First-principles data

With DD-RSH-CAM, we obtain for the point defect Ta(i) in alpha-silicon nitride (No. 159) (remark: a lower state may be missing; spin-orbit coupling matters here, and is left out; less sure for a partly filled d or f shell; an unsure finite-size correction; the carriers may be the host's own; a charge may not be stable; this method missed its lab check) a charge-state transition level (-5/-3) referenced to the VBM of 6.74 eV and a charge-state transition level (-5/-3) under the CBM of 0.51 eV.
Calculations on the nearest metal to an H on metal at an O vacancy holding two H (charge +2) in amorphous InGaZnO4 with HSE06 ΔSCF on r2SCAN geometries (remark: not checked against measurements; a learned potential made the glass; without the cell's charged background, about 0.2 eV higher per unit of positive charge; some sites aren't minima in HSE06) yield a mean In 3d core-level binding-energy shift over 4 In sites (relative to the In mean in the defect-free film) of 0.28 eV, a lower end of the range of In 3d binding-energy shifts ΔEb at 4 In sites (zero at the In mean of the film without defects) of 0.00 eV and a XPS binding-energy shift of In 3d from the indium average in the defect-free film (highest value among 4 sites where the probed atom is In) of 0.55 eV.